{"formula": "dissociation of adsorbed HCOOH into adsorbed COOH and H on CO-precovered Ir(111) (3.9 CO per nm²)", "case": "supercell area of 1.03 nm²", "xc": "rev-vdW-DF2", "remark": "this method missed its lab check on clean surfaces' barriers; any barrier to entering the layer is left out", "TS energy vs. gas-phase reactant [eV]": 0.10}
{"formula": "amorphous-phase Ru₅₀Zr₅₀", "case": "rapidly cooled from the melt, vibrations excluded", "xc": "PBEsol + Kubo-Greenwood", "remark": "the same calculation in r2SCAN missed its lab check on glasses; a learned potential made the glass", "residual resistivity ρ0 [uOhm cm]": 155}
{"formula": "gaseous Co(CH3N(CH3)NH)(acac)", "case": "acac: acetylacetonate", "xc": "r2SCAN-D4//ωB97X-D3(BJ)", "remark": "a ground state's spin is unsure", "ΔE(doublet − quartet) [kJ/mol]": -24.7}
{"formula": "InGaZnO₄ (amorphous, surface OH: 6.9 nm⁻²)", "case": "band of the bend of OH bonded to Ga and W (mixed with the symmetric Ga-O stretch of OH bonded to Ga and W; the 2nd highest in wavenumber of 3 such; one mode per cell) at the reacting site after the step O-WF5* + H2O → O-WF4(OH)* + HF (earlier: WF6 binds at O-H and loses F as HF), 1.2 nm² surface cell", "xc": "r2SCAN+rVV10", "remark": "not checked against measurements; one small patch, and a learned potential made the glass; the product may have lower forms", "IIR per cell (E ⊥ surface) [km/mol]": 4.7}
{"formula": "isolated Pb atom on substrate-free 1T-HfS₂ single layer with a cross-layer S vacancy pair on nearest-neighbour top and bottom sites", "case": "relaxed adsorption geometry", "xc": "r2SCAN+rVV10", "remark": "this method missed its lab check", "atom–sheet distance, measured from the sheet's mid-plane [Å]": 2.62}
{"formula": "Ga₇AlAs₈", "sg": "F-43m", "case": "Ir_Al, chemically ordered alloy, elemental reservoirs (Δμi = 0 for all species)", "xc": "rev-vdW-DF2 with HSE06 band edges", "remark": "a lower state may be missing; not checked against measurements", "defect formation energy at mid-gap [eV]": 2.60, "equilibrium charge state for a mid-gap Fermi level [e]": 0.00}
{"formula": "cubic yttrium sesquioxide", "case": "Hf_Y-V_Y pair, lowest-energy structure taken separately for each charge", "xc": "hybrid DFT (HSE06)", "remark": "not checked against measurements", "lowest eigenvalue of the elastic dipole tensor in charge state -2, with the Fermi level at the VBM (positive for lattice expansion) [eV]": -2.8, "middle of the three eigenvalues of the elastic dipole P, charge state q = -2, Fermi level pinned at the VBM, P > 0 for expansion [eV]": 1.4, "largest elastic dipole eigenvalue at charge -2, Fermi energy at the valence-band maximum (positive if the lattice expands) [eV]": 9.5}
{"formula": "thermal-mode ALD Ru on Ru(0001) (precursor: Ru(CO)₅, co-reactant: O₂)", "case": "doses: 10 Pa for 2 s then 100 Pa for 10 s, with 5 s purges", "xc": "a mean-field microkinetic model on rev-vdW-DF2 (worse than guessing on published processes)", "remark": "this model missed its lab check; the model has no sink for the precursor's carbon, so any that stays limits growth; unlimited, CVD-like growth from an endless supply of gas, with solid C favoured", "net growth per cycle (GPC) of Ru at 200 °C [atoms/nm²]": 1500}